Calculated properties

GGA-PBEsol run on W2MnPtNi2 (P4mm), +1.6% biaxial strain in the (100) plane, other dimensions held finished: average nearest-neighbour interatomic distance = 2.635 Å, min. Ni–1NN distance = 2.617 Å, maximum first-shell bond length around nickel = 2.700 Å
r²SCAN run on ScLi4Sn (No. 216) finished: density of electronic states g(E) within roughly 0.2 eV on either side of the Fermi level = 0.819 states/eV per atom
MACE-MPA-0 (machine-learned potential) run on Ir3GaB (No. 166) finished: formation energy from the elements = -0.25 eV/atom
HSE run on MgMnSe2 (No. 123), pressurized to 10 GPa (remark: not the ground state) finished: largest on-site spin moment = 4.602 Bohr magnetons
MACE-MPA-0 (machine-learned potential) run on Ni2CoGaO6 (R3), +3% biaxial strain in the (0001) plane, other dimensions held finished: E_strained − E_unstrained = 19.50 meV per atom, average in-plane stress (tensile positive) = 9.858 GPa
HSE run on In2B2PAs3 (No. 8) finished: theoretical minimum direct band gap = 0.419 eV
r²SCAN run on La2Rh4CoBi3 (No. 115) finished: Θ_D (elastic) = 192.8 K
HSE run on Ti2WAl2 (C2/m) finished: Θ_D (elastic) = 431.7 K